Computed values

Crystal	Space group	Case	Functional	Remark	Result
titanium nitride	Fm-3m	O trapped at a vacancy of Ti	RPBE on rescaled r²SCAN geometries	not checked against measurements	log10 of the vacancy concentration per host atom required to trap 50% of the O at 100 °C -11.4; log10 of the vacancy concentration per host atom required to trap 50% of the O at 400 °C -6.8; log10 of the vacancy concentration per host atom required to trap 50% of the O at 800 °C -4.7
pristine Ru(0001)	-	O atom (in C9H9O3Ru; bonded to C; one of 3 alike) of the adsorbed product of the step Ru(dmbd)(CO)3 → C9H9O3Ru* + H* (Ru(dmbd)(CO)3 dissociates at a C-H bond of one of the diene's methyls; dmbd = 2,3-dimethylbutadiene), adsorbed at an areal density of 0.99/nm²	r²SCAN on r²SCAN+rVV10 geometries	the product may have lower forms	atoms-in-molecules (AIM) charge on O in the ground state -1.14 e; spread of initial-state O 1s binding-energy shifts over like sites (maximum minus minimum) 0.12 eV
gaseous ZrCl4(NMe3)⁻	-	doublet, anion of: tetrachloro(trimethylamine)zirconium	ωB97X-D3(BJ)	-	maximum Hirshfeld spin population on a single Cl atom 0.06; Hirshfeld spin population on the trimethylamine ligand 0.04
product complex of the gas-phase reaction Hf(CH3O)3Cp + HOSiH2OSiH2OH → Hf(OSiH2OSiH2OH)(CH3O)2Cp + CH3OH	-	singlet; path: direct proton transfer from the second OH; second reactant: a molecular model of a pair of neighbouring silanols; surface modeled: silica	PBE0-D3(BJ)//ωB97X-D3(BJ)	not checked against measurements	relative enthalpy ΔH at 298 K (isolated reactants taken as zero) -96.4 kJ/mol
F⁺ fragment ion production via e⁻ + RuF2(CO) → RuF(CO) + F⁺ + 2e⁻ in the gas phase	-	-	PBE0-D3(BJ)//ωB97X-D3(BJ)	not checked against measurements	0 K thermochemical threshold energy 21.61 eV
conversion of the ring species cyclo[CCH<sub>2</sub>CH<sub>2</sub>CHCHCH<sub>2</sub>CH<sub>2</sub>CH]* to cyclo[CCH<sub>2</sub>CH<sub>2</sub>CHCCH<sub>2</sub>CH<sub>2</sub>CH]* with release of H* onto Ir(111)	-	-	harmonic transition-state theory on r²SCAN+rVV10//rev-vdW-DF2	the same calculation in rev-vdW-DF2 missed its lab check on barriers	log10(k<sub>1</sub>/s⁻¹), forward step, T = 200 °C 13.0; log10(k<sub>1</sub>/s⁻¹), forward step, T = 300 °C 13.1; log10(k<sub>1</sub>/s⁻¹), forward step, T = 400 °C 13.1; log10 of the site-normalized backward rate constant in s⁻¹ at unit coverages, 300 °C 6.7
amorphous InGaZnO4	-	O atom (bonded to 1 In, 1 Ga and 1 Zn; to 1 In, 1 Ga and 2 Zn without the defect; 2.65 Å from the defect) at interstitial H (charge -1; as a hydroxyl; nearest metals Zn at 2.6 Å, Ga at 2.7 Å, In at 2.7 Å, Zn at 2.8 Å and Ga at 2.8 Å)	r2SCAN meta-GGA	such values missed their lab check; a learned potential made the glass; metals trap two of the electrons, and in HSE06 such forms are almost never as stable as charge +1	¹⁷O quadrupolar coupling constant C_Q 4.75 MHz; η (EFG) 0.34
orthorhombic HfO<sub>2</sub>(100) slab supported on non-crystalline SiO<sub>2</sub>	-	mean line of the regular O atoms inside the orthorhombic HfO2 in a stack	PBEsol ΔSCF on HSE06 geometries	one small model of the interface	core-level O 1s binding energy (from the valence band maximum of orthorhombic HfO2, calibrated to one measured line) 528.50 eV
bare W(110) surface	-	reaction AlMe3 → AlMe2* + Me* (AlMe3 = trimethylaluminium) at a full inhibitor layer of butanethiol (bound by BuSH → C4H9* + S* + ½ H2; 2.7 per nm²), lateral cell area: 1.48 nm²	r²SCAN+rVV10	not checked against measurements; the inhibitors move aside, over an unknown barrier	E(adsorbed products) − E(separated reactants) -0.93 eV
amorphous indium gallium zinc oxide with an atomic ratio of In:Ga:Zn = 1:4:1	-	Ga atom (bonded to 4 O; 3.68 Å from the defect) at an O vacancy holding one H (charge +1; as H on metal; the missing O was bonded to 3 Ga; nearest metals Ga at 1.8 Å, Ga at 2.0 Å, Ga at 2.1 Å, Ga at 2.8 Å and Ga at 3.4 Å)	r2SCAN meta-GGA	not checked against measurements; a learned potential made the glass; without the cell's charged background, about 0.2 eV higher per unit of positive charge; with the core hole its sign may differ	Ga 1s BE shift (initial state only) vs. mean Ga BE of the defect-free film 0.04 eV; initial-state Ga 1s core-level shift (CLS) from the same atom's binding energy in the pristine structure 0.03 eV
C	Fd-3m	Ga on C's site, charge -1, no free-carrier scattering	r²SCAN + T-matrix and Boltzmann transport	this method missed its lab check on dopants that give free carriers; rough, as it's largely extrapolated to long waves	300 K lattice thermal conductivity at a defect density of 1E21 cm-3 170 W/(m K)
magnesium oxide	Fm-3m	As<sub>O</sub> center	G0W0 from r²SCAN + r²SCAN relaxation energies	the host's gap may be too narrow; not converged with the cell's size; not checked against measurements	(0/1-) thermodynamic transition level above the valence band edge 4.15 eV
zirconium nitride	Fm-3m	free-standing 0.61 nm diameter [110] nanowire, 8-atom Zr<sub>4</sub>N<sub>4</sub> repeat unit, axial transport at 300 K	PBEsol on rescaled r²SCAN geometries	not checked against measurements	Sharvin conductance at a Fermi-level offset of -0.2 eV 2.93 G₀; Sharvin conductance at a Fermi-level offset of -0.1 eV 1.30 G₀; Sharvin conductance at a Fermi-level offset of +0.1 eV 1.42 G₀; Sharvin conductance at a Fermi-level offset of +0.2 eV 3.66 G₀
HexSH adsorbed on amorphous SiO2 with 4.1 F per nm²	-	intact molecule, surface coverage 0.69 nm^-2	r²SCAN+rVV10	one small patch, and a learned potential made the glass; the surface is metastable, as it has a lower form	minimum non-bonding separation of adsorbate H from surface O 2.40 Å
the aqueous cleavage of the Ge-O bond of Ge(OH)3-OSi(OH)3 (a cluster model of SiGe's oxide) by F⁻	-	3 further explicit waters, etchant at 1 mol/L, associative path	PBE0-D3(BJ)/SMD//B3LYP-D4	this method missed its lab check	ΔG of the reactant complex vs. separated reactants (25 °C) -11.9 kJ/mol; free energy of the Ge–F bond-forming transition state TS1 relative to the isolated reactants at 25 °C 4.5 kJ/mol; Gibbs free energy of the intermediate (adduct) relative to the separated reactants at 25 °C -9.4 kJ/mol; ΔG<sub>TS2</sub> relative to the free reactants (Ge-O breaking, T = 25 °C) 45.5 kJ/mol; Gibbs energy ΔG of the post-reactive complex relative to the reactants at infinite separation (25 °C) -1.9 kJ/mol
isolated neutral V–Cr atom pair	-	lowest electronic state identified	scalar-relativistic r²SCAN	-	energy of the next electron configuration found above the lowest at 1.4 Å separation 0.73 eV; energy of the next electron configuration found above the lowest at 1.5 Å separation 0.01 eV; energy of the next electron configuration found above the lowest at 1.6 Å separation 0.26 eV; energy of the next electron configuration found above the lowest at 1.8 Å separation 0.55 eV
a free-standing (101) film of 5 cation layers cut from tetragonal (P42/nmc) Hf0.5Zr0.5O2	-	indexed on a 3.6 × 3.6 × 5.2 Å cell, Hf and Zr in alternate planes, with 1 NH3 taken up on each face per 45 Å² cell	LDA on r²SCAN+rVV10 geometries	not checked against measurements	energy of the uncleaved crystal above the bulk monoclinic phase (space group P21/c) 84.7 meV per cation
monoclinic zirconia	-	N<sub>O</sub>-Va<sub>O</sub> pair, charge 0, spin 1/2, on the O site with 4 Zr at a mean 2.21 Å and the O site with 3 Zr at a mean 2.09 Å, about C1 symmetry, nucleus: Zr with 6 O at 2.04 to 2.27 Å, with the most spin	DD-PBE0 on HSE06 geometries	hardly checked against measurements for such a metal; much of the isotropic part may be the PAW potential's error; the isotropic part is numerically unsure by about 3 MHz; the orbital term is left out, and may be large; the isotropic part lacks core polarization	⁹¹Zr Fermi contact term A<sub>iso</sub> -80.8 MHz
SbClBr⁺ formation from gas-phase SbClBr<sub>2</sub> (e⁻ + SbClBr<sub>2</sub> → SbClBr⁺ + Br + 2e⁻)	-	-	B2GP-PLYP-D3(BJ)//ωB97X-D3(BJ)	not checked against measurements	0 K thermochemical threshold energy 10.93 eV
zircon-type ZrSiO<sub>4</sub>	-	Mg<sub>i</sub> center, most stable configuration on the diffusion path	DFT (PBEsol)	not checked against measurements	defect relaxation volume in charge state +2 at E<sub>F</sub> = E<sub>VBM</sub> 8.4 Å^3; relaxation volume ΔV<sub>rel</sub> of the +2 charge state, Fermi energy at the conduction band edge 16.7 Å^3
one Re atom on freestanding graphene with a single C vacancy surrounded by 3 substitutional N atoms in place of its rim atoms	-	-	rev-vdW-DF2 on r²SCAN+rVV10 geometries	not checked against measurements; a trap on the path costs more to leave; leaving the opening costs more	E<sub>b</sub> for penetration through the sheet, from the landing site 2.06 eV
shorted FeCAP made of (001)-oriented Pca21 Hf<sub>0.5</sub>Zr<sub>0.5</sub>O<sub>2</sub> and (111)-oriented, titanium-terminated TiN electrodes	-	8 cation planes thick, ordered alloy, rock-salt TiN strained to fit the film, abrupt single-domain model, polarization counted from cubic fluorite, with 1 O added for each outermost cation at its top interface, polarized away from the top interface, planes counted from the interface that the polarization points away from	r²SCAN+rVV10	not checked against measurements; the film became distorted at an interface	mean Bader charge per cation in cation plane 1 2.66 e; mean Bader charge per cation in cation plane 2 2.67 e; mean Bader charge per cation in cation plane 3 2.67 e; mean Bader charge per cation in cation plane 4 2.67 e; mean Bader charge per cation in cation plane 5 2.67 e; mean Bader charge per cation in cation plane 6 2.64 e
N vacancy near the interface of Si<sub>3</sub>N<sub>4</sub> on polar Al<sub>0.25</sub>Ga<sub>0.75</sub>N surfaces	-	amorphous Si<sub>3</sub>N<sub>4</sub> on Al<sub>0.25</sub>Ga<sub>0.75</sub>N(000-1) (N face), interface no. 2, 3.7 Å from the interface into the Si<sub>3</sub>N<sub>4</sub>, site with 3 Si nearest neighbours	r2SCAN meta-GGA	one site in one model; includes a wider rearrangement of the stack; the carrier is trapped on other atoms nearby; not converged with the cell's size; the same calculation in HSE06 missed its lab check	effective correlation energy U_eff at charge state +1 1.07 eV; effective correlation energy U_eff at charge state 0 0.44 eV
the gas-phase dissociative electron attachment e⁻ + MoOCl → MoO⁻ + Cl	-	-	B2GP-PLYP-D3(BJ)//ωB97X-D3(BJ)	not checked against measurements; a ground state's spin is unsure	0 K thermochemical threshold energy 3.74 eV
gaseous TiEtCl⁺	-	doublet, cation of: chloro(ethyl)titanium	ωB97X-D3(BJ)	-	Ti partial atomic charge (Hirshfeld) 0.86 e; total Hirshfeld charge of the C₂H₅ ligand 0.22 e; Cl partial atomic charge (Hirshfeld) -0.09 e; Hirshfeld atomic spin population of titanium 1.01; ethyl group Hirshfeld spin population -0.02; Hirshfeld atomic spin population of chlorine 0.01
native copper oxide modeled as Cu<sub>2</sub>O(100) with 5.6 bridging OH nm⁻²	-	(1,3-cyclohexadiene)(p-cymene)ruthenium adsorbed, lateral cell area: 1.43 nm²	transition-state theory on optB88-vdW//r²SCAN+rVV10	not checked against measurements; crowded by its periodic images	Arrhenius E<sub>des</sub> for intact molecular desorption at 250 °C 1.24 eV; base-10 logarithm of the rate constant for desorption of the intact molecule in s⁻¹ at 150 °C 3.4; base-10 logarithm of the rate constant for desorption of the intact molecule in s⁻¹ at 250 °C 6.3; base-10 logarithm of the rate constant for desorption of the intact molecule in s⁻¹ at 350 °C 8.2; base-10 logarithm of the rate constant for desorption of the intact molecule in s⁻¹ at 450 °C 9.5
silicon nitride	P6<sub>3</sub>/m	cleavage on the (0001) plane, beta-Si<sub>3</sub>N<sub>4</sub> lattice, parted where the atomic layers are 1.45 Å apart, each half ending in a layer of Si and N	r²SCAN+rVV10 on r²SCAN geometries	not checked against measurements	rigid decohesion energy (sum over both surfaces, no relaxation) 8.05 J/m²; rigid-block cohesive strength estimated at the separation of maximum traction in r2SCAN 63.0 GPa
SiHClBr⁺ formation from gas-phase SiHFClBr (e⁻ + SiHFClBr → SiHClBr⁺ + F + 2e⁻)	-	-	ωB97M-V//ωB97X-D3(BJ)	not checked against measurements	0 K thermochemical threshold energy 14.21 eV
silver	Fm-3m	Li on Ag's site at the intrinsic stacking fault on (111)	r²SCAN (VASP)	-	lithium Bader net charge at the nearest site to the fault plane 0.9 e; d<sub>min</sub>(Li–Ag) at the site closest to the fault plane 2.885 Å; off-site shift Δr(Li) at the site closest to the fault 0.00 Å; Bader charge of Li far from the fault 0.9 e; shortest Li–Ag bond length far from the fault 2.887 Å; Li off-site displacement (far from the fault plane) 0.00 Å
SiO<sub>2</sub> on (110) silicon	-	Si atom (bonded to 4 Si at 2.33 to 2.38 Å; 2.9 Å into the Si from the interface) in a stack	r²SCAN ΔSCF on HSE06 geometries	atoms' shifts narrowly missed their lab check; one small model of the interface; the frozen core made Si's shifts 12% too large in test molecules	core-level shift (CLS) of Si 2p from its mean binding energy at interior sites of the silicon layer -0.01 eV
gaseous TaMe2	-	name: dimethyltantalum	PBE0-D3(BJ)//ωB97X-D3(BJ)	-	E<sub>el</sub>(quartet) − E<sub>el</sub>(doublet) 0.00 eV
ZrCl4 adsorbed on bare monoclinic HfO2(-111)	-	coverage 0.76 per nm², intact	RPA+rSE@PBEsol//r²SCAN+rVV10	not checked against measurements; partly dissociated, with a bond stretched by over 18%	adsorption energy E<sub>ads</sub> (negative = exothermic) -3.60 eV